First-principles data

* C15 HoRh₂: r2SCAN electrons per atom (filled shells, Ho 5d) 2.0, band centre from the Fermi level (filled shells, Ho 5d) -2.66 eV, electrons per atom (filled shells, Rh 4d) 8.3, band centre from the Fermi level (filled shells, Rh 4d) -2.65 eV
* Ba₂MnO₆Ta (I4/mmm): r²SCAN+U shifted to the HSE06 gap refractive index at 589 nm (across c) 2.24, refractive index at 589 nm (along c) 2.07